Simulation summary

monoclinic ReWS2Te2 (space group Cm) (at 2 GPa) was studied in rVV10, where its mean atomic volume equals 21.6 Å^3/atom.
Within PBEsol+SOC, Sc3CoPt2 (space group P4/mmm) (at 8 GPa) (remark: doubtful) is found to have a magnetic moment per atom of 0.05 Bohr magnetons per atom.
Within r2SCAN+rVV10, trigonal NiCo2Mo3Si3 (space group P3m1) is found to have a DOS near EF (about ±0.2 eV) of 0.533 states/eV per atom.
tetragonal AlSnMn2 (space group P4/mmm) was studied in LDA (remark: doubtful: it includes the strain energy of another functional's geometry), where its formation enthalpy equals 0.18 eV/atom.